Simulation summary

[B3LYP] trigonal BaInVF6 [P3m1], neutral Cu interstitial (Cu(i)), 27-atom cell (remark: doubtful): theoretical largest gap near E_F = 1.945 eV
[mTASK] Ga8TeSe7 [P1], P substituting for Se (site 3 of 7), 1 in 14 (remark: doubtful: the moment doesn't fit the electron count, so bands are partly filled on this k-mesh): theoretical largest gap near E_F = 1.574 eV, theoretical energy gap between occupied and unoccupied states = 0.000 eV
[HSEsol] monoclinic Pb3Se2Te [P2/m], neutral vacancy on the Se sublattice (V(Se)) (site 3 of 3), 24-atom cell: theoretical largest gap near E_F = 0.518 eV, theoretical energy gap between occupied and unoccupied states = 0.000 eV
[PBEsol0] ZnO, Te substituting for O (Te(O)), 1 in 24: theoretical largest gap near E_F = 2.388 eV, theoretical energy gap between occupied and unoccupied states = 2.388 eV [experiment: undoped ZnO (hexagonal, P63mc): band gap = 3.3 eV]
[r2SCAN] monoclinic Zn6Se5Te [Cm], neutral vacancy on the Zn sublattice (V(Zn)) (site 5 of 6), 36-atom cell: theoretical largest gap near E_F = 1.679 eV, theoretical energy gap between occupied and unoccupied states = 0.000 eV
[PBEsol] montebrasite (LiHAlPO5): theoretical largest gap near E_F = 5.839 eV, theoretical energy gap between occupied and unoccupied states = 5.839 eV
[mBEEF] tetragonal MnC4N6 [P42/mnm], O substituting for N (O(N)) (next to 1 C), 1 in 24 (remark: not the ground state): theoretical largest gap near E_F = 2.350 eV, theoretical energy gap between occupied and unoccupied states = 2.350 eV
[r2SCAN] LaAg5F8 [I-4m2], Hg substituting for Ag (site 2 of 2), 20% Hg: theoretical largest gap near E_F = 2.226 eV, theoretical energy gap between occupied and unoccupied states = 0.000 eV
[LDA] orthorhombic Cs2IrOCl5 [Cmcm], Se substituting for O (Se(O)), 1 in 4 (remark: doubtful): theoretical largest gap near E_F = 0.612 eV
[r2SCAN] monoclinic Pb4Sn4SeTe7 [Cm], neutral vacancy on the Pb sublattice (V(Pb)) (site 2 of 4), 48-atom cell: theoretical largest gap near E_F = 0.674 eV, theoretical energy gap between occupied and unoccupied states = 0.000 eV
[HSE06] HfZrSnSe6, free-standing 2D crystal (remark: doubtful): theoretical largest gap near E_F = 0.832 eV
[HSE06+D3(BJ)] monoclinic In4Ga4Se5Te3 [Pm]: theoretical largest gap near E_F = 1.160 eV, theoretical energy gap between occupied and unoccupied states = 1.160 eV